Simulation summary

| Crystal | Space group | Theory | Volume [Å³/atom] |
|---|---|---|---|
| NiGaO₃ | P-1 | r2SCAN+U | 9.4 |